DFT results

Compound & Symmetry & Functional & Remark & Formation energy [eV per atom] & experiment \\
\hline
Ta$_7$Mo & Cmmm & PET-OMat-S (machine-learned potential) & - & -0.04 & - \\
Sc$_2$TiN$_3$ & Immm & DFT-r2SCAN & - & -2.11 & - \\
TiRuGa & Imma & DFT-r2SCAN & - & -0.42 & - \\
HfTaSe2Te2 & P-3m1 & DFT-HSE06 & doubtful: it includes the strain energy of another functional's geometry & -0.97 & - \\
Na$_2$RhO$_2$F & P$\bar{3}$m1 & optB88-vdW & - & -1.96 & - \\
W2NiAl3 & R-3m & DFT-HSE06 & - & -0.28 & - \\
RbKAuAs & Amm2 & r2SCAN+D3(BJ) & - & -0.61 & - \\
Mg2LiInSe4 & Cm & MACE-MPA-0 (machine-learned potential) & - & -1.06 & - \\
ordered Mg$_{0.5}$Cd$_{0.5}$Se & Cm & r2SCAN-L & - & -1.05 & - \\
SiP & R$\bar{3}$m & DFT (LDA) & doubtful: it includes the strain energy of another functional's geometry & -0.13 & SiP (Cmc21): formation enthalpy = -62 kJ/mol (298 K, relative to white phosphorus) \\
In$_6$Al$_2$Sb$_5$As$_3$ & Cm & vdW-DF3-opt2 & doubtful: it includes the strain energy of another functional's geometry & -0.15 & - \\
MgTiPt2 & P4/mmm & DFT-HSE06 & doubtful: it includes the strain energy of another functional's geometry & -1.03 & - \\
CaLa$_2$PtN & P4/mmm & DFT-PBEsol & - & -0.85 & - \\
Mo2B & P-31m & DFT (LDA) & - & -0.13 & Mo2B (tetragonal, I4/mcm): formation enthalpy = -106.8 kJ/mol \\
Sr2MnHgO2Se2 & Cm & DFT-r2SCAN & - & -1.83 & - \\
Rb$_2$NbSeBr$_3$F$_2$ & Fmm2 & DFT-r2SCAN & - & -2.11 & - \\